DFT results

Calculations on ZrB in R-3m with isotropic Eliashberg theory in r²SCAN yield a r2SCAN superconducting transition temperature from isotropic Eliashberg theory including any spin-orbit correction of 0.0 K.
Calculations on EuGe2-type barium disilicide with isotropic Eliashberg theory in r²SCAN yield a r2SCAN superconducting transition temperature from isotropic Eliashberg theory including any spin-orbit correction of 0.1 K.